* one Hf atom on unsupported 1H-MoS2 monolayer with three S columns removed around a single ring: rev-vdW-DF2 on r2SCAN+rVV10 geometries (remark: the same calculation in r2SCAN+rVV10 missed its lab check) binding energy at the most stable site, relative to the free atom (positive = bound) 7.66 eV, saddle-point energy for permeation relative to the free atom -5.03 eV, energy relative to an adatom on the pristine sheet at its deepest site -5.04 eV, transition-state energy for passing through the sheet, relative to an adatom on the pristine sheet -2.42 eV
* InGaZnO4 in the amorphous phase, O atom (bonded to 1 In and 3 Zn; 3.57 Å from the defect) at interstitial H (charge -1; as a hydroxyl; nearest metals Zn at 2.4 Å, Zn at 2.5 Å, Zn at 2.6 Å, In at 2.6 Å and Ga at 2.8 Å): r²SCAN (remark: not checked against measurements; a learned potential made the glass; it may ionize in a larger cell; metals trap two of the electrons, and in HSE06 such forms are almost never as stable as charge +1; without the cell's charged background, about 0.2 eV higher per unit of positive charge; with the core hole its sign may differ) initial-state contribution to the O 1s binding energy shift from the average over O atoms in the defect-free film -0.03 eV, defect-induced initial-state shift in the O 1s binding energy of the same atom 0.09 eV
* amorphous oxide of In and Ga in the atomic ratio 1:1, O atom (bonded to 3 In and 1 Ga; 3.75 Å from the defect) at an O vacancy holding one H (charge +1; as H on metal; the missing O was bonded to 3 In; nearest metals In at 2.0 Å, In at 2.2 Å, In at 2.5 Å, Ga at 3.4 Å and In at 3.4 Å): HSE06 on r2SCAN geometries (remark: such values missed their lab check; a learned potential made the glass) ¹⁷O quadrupole coupling constant (C_Q) 1.43 MHz
* moly disilicide in I4/mmm, random vacancies on the Mo sublattice, 5.8 per 100 lattice sites, or 17% of the Mo sites: GGA-PBEsol electronic density of states at the Fermi energy, N(E_F) 0.11 states/(eV atom)
* amorphous indium gallium zinc oxide (In:Ga:Zn = 2:1:3 in atomic ratio) with interstitial hydrogen, 162-atom sample no. 5: HSE (remark: a learned potential made the glass; the activation energy is too high, to judge by measurements) long-range migration enthalpy E_m from the ground-state site, q = +1 1.52 eV
* isolated neutral Sc–Pd atom pair, lowest electronic state found, relative to the separate atoms: scalar-relativistic ωB97M-V (remark: not checked against measurements) pair interaction energy at an interatomic distance of 0.25 Å 9974.9 eV, pair interaction energy at an interatomic distance of 0.3 Å 6628.7 eV, pair interaction energy at an interatomic distance of 0.35 Å 4447.9 eV, pair interaction energy at an interatomic distance of 0.4 Å 3108.3 eV, pair interaction energy at an interatomic distance of 0.45 Å 2242.0 eV, pair interaction energy at an interatomic distance of 0.5 Å 1656.5 eV
* β-trisilicon tetranitride, B replacing Si paired with Ge replacing Si, charge -1, atom: B with 4 N at 1.58 to 1.64 Å, part of the defect: HSE06 ΔSCF on r2SCAN geometries (remark: such values missed their lab check, which had only other elements) B 1s binding energy minus that of boron substituting for silicon in charge state -1 -0.03 eV
* amorphous oxide of In and Zn in the atomic ratio 1:1, O atom (bonded to 3 In; 2.88 Å from the defect) at interstitial H (charge +1; as a hydroxyl; nearest metals In at 2.5 Å, In at 2.6 Å, In at 2.9 Å, In at 3.2 Å and Zn at 3.2 Å): r²SCAN (remark: such values missed their lab check; a learned potential made the glass; includes a lasting rearrangement of the glass) ¹⁷O quadrupole coupling constant (C_Q) 4.79 MHz, η_Q 0.51
* isolated neutral H–W atom pair, lowest electronic state found, relative to the separate atoms: scalar-relativistic CCSD(T) (remark: not checked against measurements; lacks spin-orbit coupling, which matters here) pair interaction energy at an interatomic distance of 0.5 Å 129.3 eV, pair interaction energy at an interatomic distance of 0.6 Å 72.27 eV, pair interaction energy at an interatomic distance of 0.7 Å 41.76 eV, pair interaction energy at an interatomic distance of 0.8 Å 24.49 eV, pair interaction energy at an interatomic distance of 0.9 Å 14.18 eV, pair interaction energy at an interatomic distance of 1 Å 7.769 eV
* F⁻ attack on the germanium model cluster Ge(GeH3)F2-GeH3 with Ge–Ge bond rupture in aqueous solution, 3 further explicit waters, etchant at 1 mol/L, associative path: r2SCAN-D4/SMD//B3LYP-D4 (remark: this method missed its lab check; B3LYP-D4 and ωB97M-V disagree, so the saddle may be misplaced; ωB97M-V's barriers for Ge and SiGe are far above those from measured etch rates) Gibbs free energy barrier at 25 °C (largest rise from the reactants or any preceding minimum) 117.2 kJ/mol, lg(k/s⁻¹) per bond from Eyring theory at 25 °C and c(etchant) = 1 mol/L -7.7
* 1.85 at.% In-substituted Ge (Fd-3m, impurity density 8.1×10²⁰ cm⁻³), periodic array of neutral dopants, at the undoped r2SCAN lattice, no spin-orbit coupling, conduction band edge taken at L: r²SCAN (remark: the same calculation in HSE06 missed its lab check) blue shift of the absorption edge of the undoped host at the same hole concentration in jellium 0.685 eV, Drude effective mass of the pure host with as many valence-band holes on a homogeneous negative background 0.294 mₑ, unscreened plasma energy of the pristine host with as many holes and a uniform compensating background charge 1.95 eV
* the reactant complex of the gas-phase reaction HfCpCl3 + Si(O)(OSiH3)2 → Hf(OSiCl(OSiH3)2)CpCl2, singlet; second reactant: a molecular model of a silanone, which is an Si=O; surface modeled: silica: ωB97X-D3(BJ) S − ΣS(free reactants) at 298 K, 1 bar -216.6 J/(mol K), additional inter-reactant Hf–O bond distance 2.19 Å, Mayer bond order (MBO) of the additional Hf–O bond linking the reactants 0.42, net charge of the first reactant fragment from Hirshfeld population analysis 0.27 e
* gaseous NbCl3, name: niobium trichloride: binary-encounter-Bethe (BEB) theory on Hartree-Fock orbitals with an ωB97M-V threshold (remark: not checked against measurements; Hartree-Fock's electronic state may differ from DFT's) maximum total electron-impact ionization cross section 13.2 Å², E(σ_max) for electron-impact ionization 72 eV
* germanium, S at a substitutional site paired with an O interstitial defect, at the measured lattice, charge 0, C1 symmetry, local vibrational mode: the 4th highest of 4: r²SCAN harmonic frequency ω 311 cm⁻¹, ω_harm (³²S → ³⁴S at the defect S atom) 308 cm⁻¹
* clean Cu(111), bis(ethylcyclopentadienyl)ruthenium adsorbed on a full inhibitor layer of 2,2,6,6-tetramethyl-3,5-heptanedione (enol) (bound by Hthd → C11H19O2* + ½ H2; 1.3 per nm²), less one molecule per cell,, 1.48 nm² cell: rev-vdW-DF2//r2SCAN+rVV10 (remark: not checked against measurements; the inhibitors move aside, over an unknown barrier) energy change on adsorption of the intact molecule (negative if bound) -1.00 eV
* S vacancy in the interfacial region of the h-BN/ML-MoS2 stack, 1.5 Å into the monolayer MoS2 from interface 2, at a site bonded to 3 Mo, Fermi level at the VBM of monolayer MoS2, against orthorhombic S8: r2SCAN+rVV10 (remark: one site in one model; not converged with the cell's size; not checked against measurements) defect formation energy in charge state -2 6.46 eV
* amorphous In-Ga-Zn oxide (In:Ga:Zn = 4:1:1), O atom (bonded to 2 In and 1 Ga; 3.12 Å from the defect) at interstitial H (charge -1; as a hydroxyl; nearest metals Zn at 2.3 Å, Ga at 2.5 Å, In at 2.5 Å, Zn at 2.7 Å and Ga at 2.8 Å): r²SCAN (remark: such values missed their lab check; a learned potential made the glass; it may ionize in a larger cell; metals trap two of the electrons, and in HSE06 such forms are almost never as stable as charge +1) ¹⁷O quadrupole coupling constant (C_Q) 3.83 MHz, η_Q 0.58
* tin on the indium site with added hydrogen near the interface of a-Al2O3 on a-In3GaZn2O8, 0.0 Å into the amorphous Al2O3 from interface 1: r²SCAN (remark: one site in one model; one charge is only metastable; the same calculation in HSE06 missed its lab check) ε(+2/+1) − E_VBM, a-In3GaZn2O8 2.58 eV
* elemental rhodium in Fm-3m, C atoms randomly occupying interstitial sites, 5.8 per 100 lattice sites: GGA-PBEsol density 12.4 g cm⁻³, volume change relative to the perfect crystal with the same number of lattice sites (uncertainty at least 0.5 percentage points) 3.4 %
* perovskite SrTiO3 with 1 Al and 1 Nb both substituting for Ti per 8 formula units, lowest arrangement found, stress-free, space group Pm: HSE06 on r2SCAN+rVV10 geometries (remark: not checked against measurements) calculated E_g 3.38 eV
* Si dangling bond (two Si and one O back bonds) near the interface of La-doped HfO2/SiO2/Si(001), 0.4 Å into the Si from interface 4, the lower (001) face of Si against SiO2: r²SCAN (remark: one site in one model; shallow levels aren't counted) stable charge state throughout the Si band gap 0.00 e
* monoclinic hafnium(IV) oxide, Y replacing Hf paired with a H interstitial defect, charge 0, atom: O with 1 H at 0.98 Å, 2 Hf at 2.14 to 2.24 Å, 1 Y at 2.27 Å and 1 O at 2.57 Å, 1.0 Å from the defect: r2SCAN ΔSCF (remark: such values missed their lab check) O 1s core-level shift relative to the same site in the perfect crystal 2.13 eV, O 1s BE shift referenced to the mean over O sites in the pristine host 1.89 eV, O 1s BE shift due to initial-state effects, relative to the same lattice site in the pristine bulk 1.37 eV, final-state relaxation contribution to the O 1s BE shift from the perfect-lattice value at the same site 0.76 eV
* TaCl5 on the α-cristobalite SiO2(101) facet with 4.9 Si–CH3 moieties per nm², coverage 0.61 per nm², intact: r2SCAN+rVV10 (remark: not checked against measurements) E_ad (negative values indicate attraction to the surface) -0.36 eV
* S substituting for Cu at the metastable form of the coincidence interface of Al-terminated θ-CuAl2(001) with Ta-terminated WC-type TaN(0001), one solute atom per 1.08 nm², matched at 3:15 surface cells, rotated by 15°, TaN strained by 0.1% and -3.7%: r²SCAN (remark: not checked against measurements; an idealized interface, with no sites tried inside the TaN; the clean interface may be only metastable) impurity segregation energy at the most favourable site with respect to a substitutional lattice site in bulk CuAl2 (negative = exothermic) -1.71 eV